Simulation summary

Calculations on the P-vacancy pair (PSi–VN) in beta-silicon nitride (charge -1, spin 1/2, on the N site with 3 Si at a mean 1.74 Å, about C1 symmetry, nucleus: N with 3 Si at 1.72 to 1.81 Å, 3.3 Å from the atom with the most spin) with HSE06 hybrid DFT (remark: this charge is never the stable one) yield a principal component of A(¹⁴N) with the smallest absolute value of 29.9 MHz, a ¹⁴N principal hyperfine coupling constant (middle by magnitude) of 30.3 MHz, a principal ¹⁴N hyperfine coupling constant of largest magnitude of 34.8 MHz and a part of the ¹⁴N hyperfine constant a_iso due to core-electron spin polarization of -0.80 MHz.